First-principles data

With GGA-PBEsol, we obtain for cristobalite-like BPO4 (at p = 8 GPa) an elastic modulus C33 of 204.9 GPa, an elastic modulus C44 of 84.34 GPa, a Poisson's ratio (Voigt–Reuss–Hill average) of 0.194, a speed of sound (longitudinal, polycrystalline) of 7.492 km/s, a vt (polycrystal) of 4.618 km/s and a Debye temperature from elastic wave velocities of 717.8 K.